## gaseous OsS3, name: osmium trisulfide
binary-encounter-Bethe (BEB) theory on G0W0 levels//ωB97X-D3(BJ) results
remark: not checked against measurements
total electron-impact ionization cross section Q_ion(70 eV): 16.9 Å²
total electron-impact ionization cross section Q_ion(100 eV): 15.9 Å²
total electron-impact ionization cross section Q_ion(200 eV): 12.1 Å²
total electron-impact ionization cross section Q_ion(500 eV): 6.87 Å²
total electron-impact ionization cross section Q_ion(1000 eV): 4.10 Å²

## gaseous BiMe, name: methylbismuth
binary-encounter-Bethe (BEB) theory on G0W0 levels//ωB97X-D3(BJ) results
remark: not checked against measurements
total electron-impact ionization cross section Q_ion(70 eV): 8.69 Å²
total electron-impact ionization cross section Q_ion(100 eV): 7.93 Å²
total electron-impact ionization cross section Q_ion(200 eV): 5.76 Å²
total electron-impact ionization cross section Q_ion(500 eV): 3.16 Å²
total electron-impact ionization cross section Q_ion(1000 eV): 1.87 Å²

## gaseous SiH2, name: silylene
binary-encounter-Bethe (BEB) theory on G0W0 levels//ωB97X-D3(BJ) results
remark: not checked against measurements
total electron-impact ionization cross section Q_ion(70 eV): 4.85 Å²
total electron-impact ionization cross section Q_ion(100 eV): 4.37 Å²
total electron-impact ionization cross section Q_ion(200 eV): 3.11 Å²
total electron-impact ionization cross section Q_ion(500 eV): 1.68 Å²
total electron-impact ionization cross section Q_ion(1000 eV): 0.980 Å²

## gaseous TiCpBr2, name: dibromo(cyclopentadienyl)titanium
binary-encounter-Bethe (BEB) theory on G0W0 levels//ωB97X-D3(BJ) results
remark: not checked against measurements
total electron-impact ionization cross section Q_ion(70 eV): 23.9 Å²
total electron-impact ionization cross section Q_ion(100 eV): 22.8 Å²
total electron-impact ionization cross section Q_ion(200 eV): 17.7 Å²
total electron-impact ionization cross section Q_ion(500 eV): 10.2 Å²
total electron-impact ionization cross section Q_ion(1000 eV): 6.14 Å²

## gaseous AsMe2(SiMe3), name: dimethyl(trimethylsilyl)arsine
binary-encounter-Bethe (BEB) theory on G0W0 levels//ωB97X-D3(BJ) results
remark: not checked against measurements
total electron-impact ionization cross section Q_ion(70 eV): 24.6 Å²
total electron-impact ionization cross section Q_ion(100 eV): 23.2 Å²
total electron-impact ionization cross section Q_ion(200 eV): 17.7 Å²
total electron-impact ionization cross section Q_ion(500 eV): 10.0 Å²
total electron-impact ionization cross section Q_ion(1000 eV): 5.98 Å²

## gaseous YCl2(NHtBu), name: (tert-butylamido)dichloroyttrium
binary-encounter-Bethe (BEB) theory on G0W0 levels//ωB97X-D3(BJ) results
remark: not checked against measurements
total electron-impact ionization cross section Q_ion(70 eV): 25.6 Å²
total electron-impact ionization cross section Q_ion(100 eV): 24.7 Å²
total electron-impact ionization cross section Q_ion(200 eV): 19.3 Å²
total electron-impact ionization cross section Q_ion(500 eV): 11.1 Å²
total electron-impact ionization cross section Q_ion(1000 eV): 6.71 Å²

## gaseous Mo(NtBu)2(NH2)2, name: diamidobis(tert-butylimido)molybdenum
binary-encounter-Bethe (BEB) theory on G0W0 levels//ωB97X-D3(BJ) results
remark: not checked against measurements
total electron-impact ionization cross section Q_ion(70 eV): 40.1 Å²
total electron-impact ionization cross section Q_ion(100 eV): 38.9 Å²
total electron-impact ionization cross section Q_ion(200 eV): 30.8 Å²
total electron-impact ionization cross section Q_ion(500 eV): 18.0 Å²
total electron-impact ionization cross section Q_ion(1000 eV): 10.9 Å²

## gaseous GaPhCl2, name: dichloro(phenyl)gallium
binary-encounter-Bethe (BEB) theory on G0W0 levels//ωB97X-D3(BJ) results
remark: not checked against measurements
total electron-impact ionization cross section Q_ion(70 eV): 22.8 Å²
total electron-impact ionization cross section Q_ion(100 eV): 22.1 Å²
total electron-impact ionization cross section Q_ion(200 eV): 17.6 Å²
total electron-impact ionization cross section Q_ion(500 eV): 10.5 Å²
total electron-impact ionization cross section Q_ion(1000 eV): 6.44 Å²